transition-state theory on rev-vdW-DF2//r2SCAN+rVV10 run on Cu (111), bare, reaction 2 PC8H18O3* → PC8H18O2* + PC8H17O3* + HO* at a full inhibitor layer of octylphosphonic acid (bound by OctPO3H2 → PC8H18O3* + ½ H2; 5.4 per nm²), 1.48 nm² supercell (remark: r2SCAN+rVV10 missed its lab check on layers' densities and losses; a lower path may exist; other bonds change too; the products may lie far above their lowest places; with estimated vibrations) finished: log10 of the reverse rate constant in s⁻¹ (250 °C) = 8.9
transition-state theory on rev-vdW-DF2//r2SCAN+rVV10 run on bare Mo(110), reaction MoO2Cl2 → MoO2Cl2* (between the inhibitors) at a full inhibitor layer of octylphosphonic acid (bound by OctPO3H2 → PC8H18O3* + ½ H2; 5.9 per nm²), less one molecule per cell,, 1.54 nm² cell, gas at 10 Pa (remark: not checked against measurements; a product has no bond to the surface, and might desorb; from a constrained structure, not a true saddle; other bonds change too; the reference layer relaxed to a lower form; the top may be a constrained point on the way into the layer; with estimated vibrations) finished: log10 of the reverse rate constant in s⁻¹ (400 °C) = -9.2
transition-state theory on optB88-vdW//r2SCAN+rVV10 run on bare Ru(10-10), reaction MoO2Cl2 → MoOCl2* + O* at a full inhibitor layer of aniline (bound by aniline → C6H6N* + ½ H2; 3.3 per nm²), 0.92 nm² cell, gas at 10 Pa (remark: not checked against measurements; an unconfirmed saddle; its electronic state is in doubt; r2SCAN+rVV10's magnetism here may be an artefact; the inhibitors move aside, over an unknown barrier; with estimated vibrations) finished: log10 of the reverse rate constant in s⁻¹ (400 °C) = 12.7, log10 of the forward rate per site in s⁻¹, ignoring the reverse reaction (400 °C) = 4.2
transition-state theory on r2SCAN+rVV10 run on bare cubic TaN(100), distorted, reaction [C2H5O]* + HfCl4 → Cl* + [C2H5O]HfCl3 at a full inhibitor layer of ethanol (bound by EtOH → C2H5O* + ½ H2; 7.8 per nm²), less one molecule per cell,, 10 Pa gas pressure, 1.54 nm² cell (remark: not checked against measurements; a higher saddle may lie on the way; an unconfirmed saddle; in the adsorbed product the ligand only bridges to the surface; its electronic state is in doubt; the ideal slab's distortion is peculiar to this cell; with estimated vibrations) finished: log10 of the reverse rate constant in s⁻¹ (250 °C) = 5.1
transition-state theory on optB88-vdW//r2SCAN+rVV10 run on amorphous Ta2O5 with 4.7 OH per nm², carrying the product of O-H* + MoO2Br2 → O-MoO2Br* + HBr, reaction MoO2Br* + H2 → MoHO2* + HBr, 1.27 nm² cell, gas at 10 Pa (remark: not checked against measurements; one patch of a glass that a learned potential made; the precursor's own reaction is doubtful; the slab has a lower form) finished: log10 of the reverse rate constant in s⁻¹ (250 °C) = 9.6, Arrhenius activation energy of desorption of the gaseous product (250 °C) = 0.31 eV, log10 of the rate constant of desorption of the gaseous product in s⁻¹ (250 °C) = 11.8, log10 of the reaction probability per collision (250 °C) = -16.9
transition-state theory on r2SCAN+rVV10 run on (-111) facet of monoclinic HfO2 bearing 2.3 terminal and 6.9 bridging chlorine atoms per square nanometer, reaction Mo(PhEt)2 → Mo(PhEt)* + PhEt (Mo(PhEt)2 = bis(ethylbenzene)molybdenum), 10 Pa gas pressure, 1.31 nm² cell (remark: this method missed its lab check on sticking probabilities; a lower path may exist; a spin crossing wasn't calculated; includes the strain of a crowded layer; the saddle may be that of another motion) finished: log10 of the reverse rate constant in s⁻¹ (250 °C) = 7.2, log10 of the reaction probability per collision (250 °C) = -13.0
transition-state theory on rev-vdW-DF2//r2SCAN+rVV10 run on bare C54 TiSi2(001) surface, reaction C3H9Si* → CH3* + C2H6Si* at a full inhibitor layer of (dimethylamino)trimethylsilane (bound by SiMe3(NMe2) → SiC3H9* + C2H6N*; 1.3 per nm²), 1.57 nm² supercell (remark: r2SCAN+rVV10 missed its lab check on layers' densities and losses; the products may lie far above their lowest places; the slab has a lower form; with estimated vibrations) finished: log10 of the reverse rate constant in s⁻¹ (250 °C) = 8.8
transition-state theory on ωB97M-V//r2SCAN+rVV10 run on OH-terminated a-MoO3 (4.1 OH/nm²) as a model for molybdenum native oxide, reaction [C2H5O]* + MoO2Cl2 → Cl* + [C2H5O]MoO2Cl at a full inhibitor layer of ethanol (bound by EtOH + OH* → C2H5O* + H2O; 3.4 per nm²), less one molecule per cell,, 10 Pa gas pressure, 1.46 nm² cell (remark: not checked against measurements; from a constrained structure, not a true saddle; in the adsorbed product the ligand only bridges to the surface; one patch of a glass that a learned potential made; the constraint may raise the top; the products lie above the transition state; with estimated vibrations) finished: log10 of the reverse rate constant in s⁻¹ (400 °C) = 11.0
transition-state theory on r2SCAN+rVV10 run on disordered RuO2 layer on Ru(0001), with 3.8 OH per nm² (a model of ruthenium's native oxide), reaction O-H* + HfCpCl3 → O-HfCl3* + CpH (HfCpCl3 = trichloro(cyclopentadienyl)hafnium), 10 Pa gas pressure, 1.57 nm² cell (remark: this method missed its lab check on sticking probabilities; a structure isn't fully relaxed; one patch of a glass that a learned potential made) finished: log10 of the reverse rate constant in s⁻¹ (250 °C) = 8.4, log10 of the reaction probability per collision (250 °C) = 0.0
transition-state theory on rev-vdW-DF2//r2SCAN+rVV10 run on bare TiN(100), reaction MoCl5 → MoCl4* + Cl* at a full inhibitor layer of octylphosphonic acid (bound by OctPO3H2 → PC8H18O3* + ½ H2; 5.0 per nm²), less one molecule per cell,, 1.78 nm² cell, gas at 10 Pa (remark: not checked against measurements; a product has no bond to the surface, and might desorb; an unconfirmed saddle; each molecule is taken to wait as the bound ion; with estimated vibrations) finished: log10 of the reverse rate constant in s⁻¹ (400 °C) = 6.2
transition-state theory on rev-vdW-DF2//r2SCAN+rVV10 run on O-precovered W(110) (θ = 0.5 ML, threefold hollows, 2×1 structure), reaction Hf(NMe2)4 → C8H23HfN4* + H* (by C-H scission, on the surface's metal atoms; Hf(NMe2)4 = tetrakis(dimethylamido)hafnium) at a full inhibitor layer of butanethiol (bound by BuSH → C4H9S* + ½ H2; 5.3 per nm²), less one molecule per cell,, 10 Pa gas pressure, 1.70 nm² cell (remark: not checked against measurements; a product has no bond to the surface, and might desorb; the reference layer relaxed to a lower form; with estimated vibrations) finished: log10 of the reverse rate constant in s⁻¹ (250 °C) = 2.8
transition-state theory on rev-vdW-DF2//r2SCAN+rVV10 run on bare amorphous Al2O3 surface, reaction [C6H5N]H* + Ru(EtCp)2 → [C6H5N]Ru(EtCp)* + EtCpH (Ru(EtCp)2 = bis(ethylcyclopentadienyl)ruthenium) at a full inhibitor layer of aniline (bound by aniline → C6H6N* + H*; 2.7 per nm²), less one molecule per cell,, 10 Pa gas pressure, 1.11 nm² cell (remark: not checked against measurements; one patch of a glass that a learned potential made; with estimated vibrations) finished: log10 of the reverse rate constant in s⁻¹ (250 °C) = 0.8, Arrhenius activation energy of desorption of the gaseous product (250 °C) = 0.61 eV, log10 of the rate constant of desorption of the gaseous product in s⁻¹ (250 °C) = 12.1, log10 of the reaction probability per collision (250 °C) = -29.0
transition-state theory on ωB97M-V//r2SCAN+rVV10 run on hydroxylated monoclinic ZrO2(-111), with 4.5 bridging OH per nm², reaction O-H* + MoO2(acac)2 → O-MoO2(acac)* + Hacac (MoO2(acac)2 = bis(acetylacetonato)dioxomolybdenum), 1.33 nm² cell, gas at 10 Pa (remark: r2SCAN+rVV10 missed its lab check on sticking probabilities; with estimated vibrations) finished: log10 of the reverse rate constant in s⁻¹ (250 °C) = -3.3, log10 of the reaction probability per collision (250 °C) = 0.0
transition-state theory on r2SCAN+rVV10 run on amorphous WO3 slab with a surface OH density of 4.1 per nm², modeling the native oxide on tungsten, reaction O-H* + MoO2Cl2 → O-MoO2Cl* + HCl at a full inhibitor layer of trimethoxy(propyl)silane (bound by Si(nPr)(OMe)3 + H* → SiC5H13O2* + CH4O; 2.0 per nm²), 10 Pa gas pressure, 1.46 nm² cell (remark: not checked against measurements; a product has no bond to the surface, and might desorb; a surface atom is drawn up, over an unknown barrier; from a constrained structure, not a true saddle; one patch of a glass that a learned potential made; with estimated vibrations) finished: log10 of the reverse rate constant in s⁻¹ (400 °C) = 11.2
transition-state theory on rev-vdW-DF2//r2SCAN+rVV10 run on amorphous Si3N4 with 4.3 NH2 and 4.3 NH per nm², carrying the product of Ru(PhEt)(Et-chd) → Ru(PhEt)* + Et-chd, reaction Ru(PhEt)* + H2 → Ru(PhEt)(H2) (which leaves the surface, with the co-reactant's H-H bond parted), 1.16 nm² cell, gas at 10 Pa (remark: not checked against measurements; a higher saddle may lie on the way; a lower path may exist; a spin crossing wasn't calculated; an upper limit; its edge-sharing tetrahedra may be unusually reactive; its electronic state is in doubt; one patch of a glass that a learned potential made; the precursor's own reaction is doubtful; the reference surface relaxed to a lower form; the slab has a lower form; the surface rearranged as it relaxed) finished: log10 of the reverse rate constant in s⁻¹ (250 °C) = 7.4, log10 of the reaction probability per collision (250 °C) = -5.5
transition-state theory on HSE06-D3(BJ)//r2SCAN+rVV10 run on dried non-crystalline SiO2 featuring exposed, strained Si sites and free OH groups at an areal density of 1.4 nm⁻², reaction O-H* + Ru(tmm)(CO)3 → O-Ru(CO)3(tmm·H)* (Ru(tmm)(CO)3 = tricarbonyl(trimethylenemethane)ruthenium) at a full inhibitor layer of butanethiol (bound by BuSH → C4H9S* + H*; 0.7 per nm²), 10 Pa gas pressure, 1.45 nm² cell (remark: not checked against measurements; from a constrained structure, not a true saddle; one patch of a glass that a learned potential made; the slab has a lower form; the true top may be higher; with estimated vibrations) finished: log10 of the reverse rate constant in s⁻¹ (250 °C) = 0.5
transition-state theory on optB88-vdW//r2SCAN+rVV10 run on wurtzite CoO(0001) with 5.7 bridging OH per nm² (a model of cobalt's native oxide), reaction Mo(cht)(CO)3 → C10H7MoO3* + H* (by C-H scission, and then H2O leaves to the gas, taking the surface's OH with it; Mo(cht)(CO)3 = tricarbonyl(cycloheptatriene)molybdenum), 1.40 nm² cell, gas at 10 Pa (remark: r2SCAN+rVV10 missed its lab check on sticking probabilities; a lower path may exist; this method nearly closes the oxide's gap) finished: log10 of the reverse rate constant in s⁻¹ (250 °C) = 7.8, log10 of the reaction probability per collision (250 °C) = -6.8
transition-state theory on optB88-vdW//r2SCAN+rVV10 run on wurtzite ZnO(0001) surface hydroxylated with 5.6 OH/nm² at bridging sites, reaction Ru(tmm)(CO)3 → RuC7H6O3* (in which the surface's O-H bond parts; Ru(tmm)(CO)3 = tricarbonyl(trimethylenemethane)ruthenium) at a full inhibitor layer of (dimethylamino)trimethylsilane (bound by SiMe3(NMe2) + H* → SiC3H9* + C2H7N; 2.8 per nm²), less one molecule per cell,, 10 Pa gas pressure, 1.44 nm² cell (remark: not checked against measurements; other bonds change too; the polar slab has an unscreened field; with estimated vibrations) finished: log10 of the reverse rate constant in s⁻¹ (250 °C) = 4.2
transition-state theory on r2SCAN+rVV10 run on bare Ir(111), reaction Ru(tmm)(CO)3 → C7H5O3Ru* + H* (by C-H scission; Ru(tmm)(CO)3 = tricarbonyl(trimethylenemethane)ruthenium) at a full inhibitor layer of aniline (bound by aniline → aniline*; 1.3 per nm²), 1.59 nm² cell, gas at 10 Pa (remark: not checked against measurements; other bonds change too; with estimated vibrations) finished: log10 of the reverse rate constant in s⁻¹ (250 °C) = 8.9, log10 of the reaction probability per collision (250 °C) = 0.0
transition-state theory on r2SCAN+rVV10 run on bare Co(0001), reaction C6H17N2Si* → CH2* + C5H15N2Si* at a full inhibitor layer of bis(dimethylamino)dimethylsilane (bound by SiMe2(NMe2)2 → SiC6H17N2* + ½ H2; 0.7 per nm²), 1.47 nm² cell (remark: this method missed its lab check on layers' densities and losses; the products may lie far above their lowest places; with estimated vibrations) finished: log10 of the reverse rate constant in s⁻¹ (250 °C) = 11.9
transition-state theory on optB88-vdW//r2SCAN+rVV10 run on clean WC(0001) (W-terminated), reaction [C6H5N]H* + Hf(NMe2)4 → [C6H5N]Hf(NMe2)3* + HNMe2 (Hf(NMe2)4 = tetrakis(dimethylamido)hafnium) at a full inhibitor layer of aniline (bound by aniline → C6H6N* + ½ H2; 3.4 per nm²), 10 Pa gas pressure, 0.88 nm² cell (remark: not checked against measurements; the layer has a lower form; with estimated vibrations) finished: log10 of the reverse rate constant in s⁻¹ (250 °C) = 3.8, Arrhenius activation energy of desorption of the gaseous product (250 °C) = 1.06 eV, log10 of the rate constant of desorption of the gaseous product in s⁻¹ (250 °C) = 8.2, log10 of the reaction probability per collision (250 °C) = -1.7
transition-state theory on rev-vdW-DF2//r2SCAN+rVV10 run on bare Rh(111), reaction MoO2Cl2 → MoO2Cl* + Cl* at a full inhibitor layer of butanethiol (bound by BuSH → C4H9S* + ½ H2; 7.0 per nm²), 0.99 nm² cell, gas at 10 Pa (remark: not checked against measurements; a product has no bond to the surface, and might desorb; an inhibitor lifts off the surface, over an unknown barrier; an unconfirmed saddle; includes a rearrangement of the surface; its electronic state is in doubt; r2SCAN+rVV10's magnetism here may be an artefact; the inhibitors move aside, over an unknown barrier; with estimated vibrations) finished: log10 of the reverse rate constant in s⁻¹ (400 °C) = 4.9
transition-state theory on HSE06-D3(BJ)//r2SCAN+rVV10 run on hydroxylated hexagonal La2O3(0001), with 10.0 OH per nm², reaction Ru(tmm)(CO)3 → RuC7H6O3* (in which the surface's O-H bond parts; Ru(tmm)(CO)3 = tricarbonyl(trimethylenemethane)ruthenium) at a full inhibitor layer of aniline (bound by aniline + OH* → C6H6N* + H2O; 3.3 per nm²), 1.20 nm² cell, gas at 10 Pa (remark: not checked against measurements; includes a rearrangement of the surface; other bonds change too; the inhibitors move aside, over an unknown barrier; the slab has a lower form; the surface has many forms, and lower ones may exist; with estimated vibrations) finished: log10 of the reverse rate constant in s⁻¹ (250 °C) = -3.9
transition-state theory on rev-vdW-DF2//r2SCAN+rVV10 run on Cu2O(100) with 5.6 bridging OH per 100 Å² (model for the native oxide on copper), reaction Ru(cymene)(chd) → C16H21Ru* + H* (by C-H scission, and then H2O leaves to the gas, taking the surface's OH with it; Ru(cymene)(chd) = (1,3-cyclohexadiene)(p-cymene)ruthenium), 10 Pa gas pressure, 1.43 nm² cell (remark: this method missed its lab check on sticking probabilities; a lower path may exist) finished: log10 of the reverse rate constant in s⁻¹ (250 °C) = 12.2, log10 of the reaction probability per collision (250 °C) = -10.3
transition-state theory on optB88-vdW//r2SCAN+rVV10 run on amorphous InGaZnO4 with 6.9 OH per nm², reaction Mo(PhEt)2 → Mo(PhEt)* + PhEt (Mo(PhEt)2 = bis(ethylbenzene)molybdenum), 1.16 nm² cell, gas at 10 Pa (remark: r2SCAN+rVV10 missed its lab check on sticking probabilities; a lower path may exist; crowded by its periodic images; one patch of a glass that a learned potential made; the slab has a lower form) finished: log10 of the reverse rate constant in s⁻¹ (250 °C) = 1.9, log10 of the reaction probability per collision (250 °C) = -4.5